| crystal | space group | system | method | remark | result |
|---|---|---|---|---|---|
| CdSn$_3$Se$_4$ | P4/mmm, #123 | (110) slab, 8.8 Å thick film | BLYP | - | mean density of states in a window of roughly ±0.2 eV centred on E$_F$ 0.043 states/eV per atom |
| WPt$_2$Ni$_2$ | C2/m, #12 | (001) slab, 8.6 Å thick film | HSEsol | - | mean density of states in a window of roughly ±0.2 eV centred on E$_F$ 0.784 states/eV per atom |
| CrCo$_2$ | Cmcm, #63 | (010) slab, 19.1 Å thick film | DFT-PBEsol | - | mean density of states in a window of roughly ±0.2 eV centred on E$_F$ 1.151 states/eV per atom; DOS spin polarization near E$_F$ -5.68 %; maximum site-projected spin moment 1.022 μ_B |
| CoSn$_4$ | P4/nbm, #125 | (100) slab, 9.3 Å thick film | DFT-r2SCAN | - | mean density of states in a window of roughly ±0.2 eV centred on E$_F$ 0.643 states/eV per atom |
| Hf$_4$ZnInC$_2$ | P$\bar{6}$m2, #187 | (11$\bar{2}$0) slab, 8.2 Å thick film | HSE03 | - | mean density of states in a window of roughly ±0.2 eV centred on E$_F$ 0.546 states/eV per atom |
| WRh$_3$ | Pmmn, #59 | (100) slab, 8.6 Å thick film | r2SCAN+SOC | - | mean density of states in a window of roughly ±0.2 eV centred on E$_F$ 1.051 states/eV per atom |
| LaRhP | I4$_1$md, #109 | (110) slab, 4.3 Å thick film | r2SCAN+SOC | - | mean density of states in a window of roughly ±0.2 eV centred on E$_F$ 0.611 states/eV per atom |
| Y$_3$AgZn$_2$ | P4/mmm, #123 | (110) slab, 7.5 Å thick film | DFT-PBEsol | - | mean density of states in a window of roughly ±0.2 eV centred on E$_F$ 1.032 states/eV per atom |
| BaIr2As2 | I4/mmm | (100) surface, 6.1 Å film | DFT-PBEsol | - | mean density of states in a window of roughly ±0.2 eV centred on E$_F$ 0.550 states/eV per atom |
| V$_2$MoMn | Fm$\bar{3}$m, #225 | (110) slab, 6.2 Å thick film | DFT-r2SCAN | doubtful | mean density of states in a window of roughly ±0.2 eV centred on E$_F$ 0.935 states/eV per atom; DOS spin polarization near E$_F$ -22.89 %; maximum site-projected spin moment 3.433 μ_B |
| LaIrSbO | P4/nmm, #129 | (100) slab, 10.5 Å thick film | HSEsol+SOC | - | mean density of states in a window of roughly ±0.2 eV centred on E$_F$ 0.197 states/eV per atom |
| VMo3 | Immm | - | DFT-r2SCAN | - | mean density of states in a window of roughly ±0.2 eV centred on E$_F$ 0.479 states/eV per atom; mean Fermi velocity ⟨v$_F$⟩ 7.095 10⁵ m/s |
| HfCuGeSi | P4/nmm, #129 | - | DFT-PBEsol | - | mean density of states in a window of roughly ±0.2 eV centred on E$_F$ 0.382 states/eV per atom; VRH shear modulus G 86.70 GPa; VRH Young's modulus 215.7 GPa; single-crystal elastic constant C11 232.9 GPa; single-crystal elastic constant C12 100.5 GPa; single-crystal elastic constant C13 98.69 GPa |
| CuZn3Ga | Cmcm | (100) surface, 6.4 Å film | MS1 | doubtful | mean density of states in a window of roughly ±0.2 eV centred on E$_F$ 0.367 states/eV per atom |
| RuPdGa2 | Fm-3m | (110) surface, 10.7 Å film | DFT-PBEsol | doubtful | mean density of states in a window of roughly ±0.2 eV centred on E$_F$ 0.432 states/eV per atom |
| SrPd$_2$GaSn | P4/nmm, #129 | (100) slab, 4.6 Å thick film | DFT-r2SCAN | - | mean density of states in a window of roughly ±0.2 eV centred on E$_F$ 0.452 states/eV per atom |
| CaIrPtSi$_2$ | P4/nmm, #129 | (100) slab, 8.2 Å thick film | optB86b-vdW | - | mean density of states in a window of roughly ±0.2 eV centred on E$_F$ 0.543 states/eV per atom |
| SrRh$_2$ | P6$_3$/mmc, #194 | (10$\bar{1}$0) slab, 14.0 Å thick film | DFT-PBEsol | - | mean density of states in a window of roughly ±0.2 eV centred on E$_F$ 1.130 states/eV per atom |
| InBiS$_2$ | - | (100)-cut slab, around 12 Å in thickness, indices relative to the ordered structure's axes, outermost S exchanged for O | DFT-PBEsol | - | mean density of states in a window of roughly ±0.2 eV centred on E$_F$ 0.162 states/eV per atom |
| Ti$_4$VPd$_3$ | P4/mmm, #123 | - | GAM | - | mean density of states in a window of roughly ±0.2 eV centred on E$_F$ 1.155 states/eV per atom |
| Sc5BiSe4 | Immm | - | DFT-HSE06 | - | mean density of states in a window of roughly ±0.2 eV centred on E$_F$ 0.463 states/eV per atom |
| NiSeS | P2$_1$3, #198 | (001) slab, 14.2 Å thick film | r2SCAN+rVV10 | - | mean density of states in a window of roughly ±0.2 eV centred on E$_F$ 0.703 states/eV per atom |
| KOsOCl$_4$ | C2/m, #12 | ultrathin sheet, number of layers: 1 | HSE06+D3(BJ) | doubtful | mean density of states in a window of roughly ±0.2 eV centred on E$_F$ 0.439 states/eV per atom; DOS spin polarization near E$_F$ -65.07 %; maximum site-projected spin moment 0.232 μ_B |
| Ca$_2$Cu$_3$Ga | P6$_3$/mmc, #194 | (10$\bar{1}$0) slab, 13.8 Å thick film | DFT-r2SCAN | - | mean density of states in a window of roughly ±0.2 eV centred on E$_F$ 0.439 states/eV per atom |